First-principles data

Formula & Symmetry & Theory & Result \\
\hline
Sc5Pd2Bi & I4/mcm & DFT-r2SCAN & ⟨q$_{Bader}$⟩(Sc) 1.36 e; ⟨q$_{Bader}$⟩(Pd) -2.24 e; ⟨q$_{Bader}$⟩(Bi) -2.10 e \\
Ba12Pt5P & C2/m & r²SCAN+rVV10 & ⟨q$_{Bader}$⟩(Ba) 0.88 e; ⟨q$_{Bader}$⟩(Pt) -1.73 e; ⟨q$_{Bader}$⟩(P) -1.87 e \\